{"formula": "tetragonal FePtRh4", "sg": "P4/mmm, No. 123", "xc": "r2SCAN", "states at Fermi level with spin-orbit coupling [per eV per atom]": 1.10, "cohesive energy with spin-orbit coupling [eV/atom]": 5.18}
{"formula": "trigonal CeGdI2Si2", "sg": "P3m1, No. 156", "xc": "r²SCAN+rVV10", "states at Fermi level with spin-orbit coupling [per eV per atom]": 0.39}
{"formula": "AgCu2SbSe4", "sg": "I-42m", "xc": "r2SCAN", "states at Fermi level with spin-orbit coupling [per eV per atom]": 0.04}
{"formula": "orthorhombic Ca2PSn", "sg": "Cmcm, No. 63", "xc": "r²SCAN+rVV10", "states at Fermi level with spin-orbit coupling [per eV per atom]": 0.21}
{"formula": "monoclinic Bi2Zr5", "sg": "C2/c, No. 15", "xc": "r2SCAN", "states at Fermi level with spin-orbit coupling [per eV per atom]": 0.89}
{"formula": "tetragonal Au4InPd4", "sg": "I4/mmm, No. 139", "xc": "r2SCAN", "states at Fermi level with spin-orbit coupling [per eV per atom]": 0.37}
{"formula": "cubic Ag4AuLa", "sg": "F-43m, No. 216", "xc": "r2SCAN", "states at Fermi level with spin-orbit coupling [per eV per atom]": 0.37}
{"formula": "tetragonal AuCa4Sn3", "sg": "P4/mmm, No. 123", "xc": "r2SCAN", "states at Fermi level with spin-orbit coupling [per eV per atom]": 0.38}